| compound | space group | system | method | result |
|---|---|---|---|---|
| TlLaTeSe | F-43m | (211) surface | DFT (r2SCAN) | γ_surf 0.4 J/m2 |
| RbPrSe₄ | C2 | - | r2SCAN+rVV10 | B0 31 GPa |